Simulation summary

HSE06 gives BaIr<sub>2</sub>Sn<sub>2</sub> in P4/nmm a calculated energy gap of 0.0 eV.
HSE06 predicts that the (101) surface plane of Ir<sub>2</sub>AuZn<sub>3</sub> in P4/mmm (11.6 Å film) has a calculated energy gap of 0.0 eV.
PBEsol predicts that ScCuIn in P-62m has a calculated energy gap of 0.0 eV.
LDA gives the (010) surface of Ge5Si3C2 in Imm2 (5.4 Å film) a calculated energy gap of 0.0 eV.